Calculated properties

the gas-phase reaction Pt(CO)3(CNMe) → Pt(CO)3 + CNMe, CNMe: methyl isocyanide
functional: a collision-limit estimate on r²SCAN-D4//PBE0-D3(BJ)
remark: not checked against measurements
maximum possible log10 k∞ at 200 °C, k∞ in s⁻¹: 8.0
maximum possible log10 k∞ at 300 °C, k∞ in s⁻¹: 9.7
maximum possible log10 k∞ at 400 °C, k∞ in s⁻¹: 10.8

gas-phase reaction Ru(C2H4)(CO)4 → Ru(CO)4 + C2H4
functional: a collision-limit estimate on ωB97M(2)//PBE0-D3(BJ)
remark: not checked against measurements
maximum possible log10 k∞ at 200 °C, k∞ in s⁻¹: 3.8
maximum possible log10 k∞ at 300 °C, k∞ in s⁻¹: 6.4
maximum possible log10 k∞ at 400 °C, k∞ in s⁻¹: 8.2

gas-phase reaction La(NEtMe)3 → La(NEtMe)2 + NEtMe
functional: a collision-limit estimate on CCSD(T)//PBE0-D3(BJ)
remark: not checked against measurements
maximum possible log10 k∞ at 200 °C, k∞ in s⁻¹: -16.4
maximum possible log10 k∞ at 300 °C, k∞ in s⁻¹: -9.9
maximum possible log10 k∞ at 400 °C, k∞ in s⁻¹: -5.4

gas-phase reaction SnBr4 → SnBr3 + Br
functional: a collision-limit estimate on CCSD(T)//PBE0-D3(BJ)
remark: not checked against measurements
maximum possible log10 k∞ at 200 °C, k∞ in s⁻¹: -14.3
maximum possible log10 k∞ at 300 °C, k∞ in s⁻¹: -8.7
maximum possible log10 k∞ at 400 °C, k∞ in s⁻¹: -4.7

gas-phase reaction Zr(CH2Ph)(NMe2)3 → Zr(NMe2)3 + CH2Ph
functional: a collision-limit estimate on PBE0-D3(BJ)
remark: not checked against measurements
maximum possible log10 k∞ at 200 °C, k∞ in s⁻¹: -9.7
maximum possible log10 k∞ at 300 °C, k∞ in s⁻¹: -4.5
maximum possible log10 k∞ at 400 °C, k∞ in s⁻¹: -0.8

the gas-phase reaction RuO4 → RuO3 + O
functional: a collision-limit estimate on ωB97M-V//PBE0-D3(BJ)
remark: not checked against measurements; unsure, as CCSD(T) disagrees
maximum possible log10 k∞ at 200 °C, k∞ in s⁻¹: -17.2
maximum possible log10 k∞ at 300 °C, k∞ in s⁻¹: -11.0
maximum possible log10 k∞ at 400 °C, k∞ in s⁻¹: -6.7

gas-phase reaction [MgI2]2 → 2 MgI2
functional: a collision-limit estimate on ωB97M-V//PBE0-D3(BJ)
remark: not checked against measurements
maximum possible log10 k∞ at 200 °C, k∞ in s⁻¹: 1.8
maximum possible log10 k∞ at 300 °C, k∞ in s⁻¹: 4.4
maximum possible log10 k∞ at 400 °C, k∞ in s⁻¹: 6.3

gas-phase reaction Ti(NMe2)3(NiPr2) → Ti(NMe2)3 + NiPr2
functional: a collision-limit estimate on PBE0-D3(BJ)
remark: not checked against measurements
maximum possible log10 k∞ at 200 °C, k∞ in s⁻¹: -13.7
maximum possible log10 k∞ at 300 °C, k∞ in s⁻¹: -7.7
maximum possible log10 k∞ at 400 °C, k∞ in s⁻¹: -3.6

gas-phase reaction Hf(tBu)(NMe2)3 → Hf(NMe2)3 + tBu
functional: a collision-limit estimate on PBE0-D3(BJ)
remark: not checked against measurements
maximum possible log10 k∞ at 200 °C, k∞ in s⁻¹: -8.5
maximum possible log10 k∞ at 300 °C, k∞ in s⁻¹: -3.5
maximum possible log10 k∞ at 400 °C, k∞ in s⁻¹: 0.1

gas-phase reaction SbH2(OtBu) → SbH2 + OtBu
functional: a collision-limit estimate on CCSD(T)//PBE0-D3(BJ)
remark: not checked against measurements
maximum possible log10 k∞ at 200 °C, k∞ in s⁻¹: -11.7
maximum possible log10 k∞ at 300 °C, k∞ in s⁻¹: -6.5
maximum possible log10 k∞ at 400 °C, k∞ in s⁻¹: -2.8

gas-phase reaction GeMe(NMe2)3 → Ge(NMe2)3 + Me
functional: a collision-limit estimate on ωB97M-V//PBE0-D3(BJ)
remark: not checked against measurements
maximum possible log10 k∞ at 200 °C, k∞ in s⁻¹: -16.9
maximum possible log10 k∞ at 300 °C, k∞ in s⁻¹: -10.7
maximum possible log10 k∞ at 400 °C, k∞ in s⁻¹: -6.4

gas-phase reaction CuCl(vtms) → CuCl + SiMe3(vinyl), vtms: vinyltrimethylsilane
functional: a collision-limit estimate on CCSD(T)//PBE0-D3(BJ)
remark: not checked against measurements
maximum possible log10 k∞ at 200 °C, k∞ in s⁻¹: -3.9
maximum possible log10 k∞ at 300 °C, k∞ in s⁻¹: -0.1
maximum possible log10 k∞ at 400 °C, k∞ in s⁻¹: 2.6

the gas-phase reaction HfF4(OMe2) → HfF4 + Me2O
functional: a collision-limit estimate on ωB97M-V//PBE0-D3(BJ)
remark: not checked against measurements
maximum possible log10 k∞ at 200 °C, k∞ in s⁻¹: 7.6
maximum possible log10 k∞ at 300 °C, k∞ in s⁻¹: 9.3
maximum possible log10 k∞ at 400 °C, k∞ in s⁻¹: 10.5

gas-phase reaction Mo(C4H6)(CO)4 → Mo(CO)4 + butadiene, C4H6: butadiene
functional: a collision-limit estimate on CCSD(T)//PBE0-D3(BJ)
remark: not checked against measurements
maximum possible log10 k∞ at 200 °C, k∞ in s⁻¹: -4.2
maximum possible log10 k∞ at 300 °C, k∞ in s⁻¹: -0.1
maximum possible log10 k∞ at 400 °C, k∞ in s⁻¹: 2.9

the gas-phase reaction BCl3(py) → BCl3 + pyridine, py: pyridine
functional: a collision-limit estimate on ωB97M-V//PBE0-D3(BJ)
remark: not checked against measurements
maximum possible log10 k∞ at 200 °C, k∞ in s⁻¹: 6.2
maximum possible log10 k∞ at 300 °C, k∞ in s⁻¹: 8.3
maximum possible log10 k∞ at 400 °C, k∞ in s⁻¹: 9.8

gas-phase reaction Ni(CO)3(NH3) → Ni(CO)2(NH3) + CO
functional: a collision-limit estimate on PBE0-D3(BJ)
remark: not checked against measurements
maximum possible log10 k∞ at 200 °C, k∞ in s⁻¹: 6.4
maximum possible log10 k∞ at 300 °C, k∞ in s⁻¹: 8.5
maximum possible log10 k∞ at 400 °C, k∞ in s⁻¹: 9.9